Experimentally, CeO2 (Fm-3m) has a = 5.411 Å (fluorite, powder, after six TPR/OSC redox cycles, XRD). We ran r²SCAN+rVV10 on cubic CeO2 and found that its lattice constant a is 5.422 Å.